Computed values

Compound	Symmetry	System	Functional	Remark	Defect concentration at which κ_latt(300 K) is 10% below its defect-free value [cm^-3]	Defect concentration at which κ_latt(300 K) is 50% below its defect-free value [cm^-3]
aluminum antimonide (AlSb)	F-43m	point defect Ge_Sb, charge -1, no free-carrier scattering	PBEsol (partly with r2SCAN force constants) + T-matrix and Boltzmann transport	the same calculation in r2SCAN missed its lab check on dopants that give free carriers; the defect's scattering is probably a little low	3.9e+19	6.3e+20
c-silicon	-	point defect Ir_Si, charge +1, no free-carrier scattering	r2SCAN + T-matrix and Boltzmann transport	this method missed its lab check on dopants that give free carriers	1.7e+18	4.2e+19
wurtzite ZnO	P63mc	Sc on Zn's site, charge +1, no free-carrier scattering, averaged over directions	r2SCAN + T-matrix and Boltzmann transport	this method missed its lab check on dopants that give free carriers; the defect's scattering is probably a little low	6e+19	9.8e+20
3C-SiC	F-43m	Mo on C's site, charge +2, Mo relaxed off the site, no free-carrier scattering	r2SCAN + T-matrix and Boltzmann transport	this method missed its lab check on dopants that give free carriers; the defect's scattering is probably a little low; may not be converged in the phonon mesh	1.4e+18	3.1e+19
β-Si3N4	P63/m	C on Si's site, charge -2, C relaxed off the site, no free-carrier scattering, averaged over directions	PBEsol (partly with r2SCAN force constants) + T-matrix and Boltzmann transport	the same calculation in r2SCAN missed its lab check on dopants that give free carriers; the defect's scattering is probably a little low; this method makes the pure crystal's conductivity far too high; a defect's relative effect may be much too large	9.5e+18	1.4e+20
indium gallium zinc oxide (ZnInGaO4)	R3m	point defect B_In, ordered model, neutral, B relaxed off the site, like an interstitial beside a vacancy, averaged over directions	r2SCAN + T-matrix and Boltzmann transport	this method missed its lab check; the real, disordered material conducts heat much less well	2e+19	3.2e+20
alpha-Al2O3	R-3c	P on O's site, charge -1, no free-carrier scattering, averaged over directions	PBEsol (partly with r2SCAN force constants) + T-matrix and Boltzmann transport	the same calculation in r2SCAN missed its lab check on dopants that give free carriers; the defect's scattering is probably a little low	2.7e+19	4.4e+20
cubic indium oxide	-	point defect C_In, C2-symmetric In site, charge +1, C relaxed off the site, like an interstitial beside a vacancy, no free-carrier scattering	HSE06 (partly with r2SCAN force constants) + T-matrix and Boltzmann transport	the same calculation in r2SCAN missed its lab check on dopants that give free carriers; the defect's scattering is probably a little low; rough, as an atom is too loosely held to be harmonic	1.7e+19	3e+20